First-principles data

[PBEsol] TiAl [P3m1], neutral Al-on-Ti antisite (site 5 of 5), 40-atom cell: density of states within about 0.4 eV of the Fermi level = 0.868 states/eV per atom